First-principles data

Ta6WFe (No. 139) | r2SCAN meta-GGA | net magnetization: 0.00 Bohr magnetons per atom
RbKMnO4 (No. 62) | r2SCAN+U | net magnetization: 0.14 Bohr magnetons per atom
Na3Rh2PuS6 (No. 12) | r2SCAN meta-GGA | net magnetization: 0.00 Bohr magnetons per atom
monoclinic tungsten dioxide | r2SCAN+U | net magnetization: 0.00 Bohr magnetons per atom
Ba2RhNpS6 (No. 12) | r2SCAN meta-GGA | net magnetization: 0.20 Bohr magnetons per atom
FePd14Pt (No. 38) | r2SCAN meta-GGA | net magnetization: 0.58 Bohr magnetons per atom
FeCo3N (No. 221) | r2SCAN meta-GGA | net magnetization: 1.60 Bohr magnetons per atom
K2LiMnBr5 (No. 36) | r2SCAN+U+rVV10 | net magnetization: 0.00 Bohr magnetons per atom
Na2Sr2NpO6 (No. 12) | r2SCAN+U | net magnetization: 0.09 Bohr magnetons per atom
Cr2NbV3(PO4)6 (No. 1) | r2SCAN+U | net magnetization: 0.06 Bohr magnetons per atom
MgCo4Zn8 (No. 139) | r2SCAN meta-GGA | net magnetization: 0.43 Bohr magnetons per atom
scheelite CsRuO4 | r2SCAN meta-GGA | net magnetization: 0.00 Bohr magnetons per atom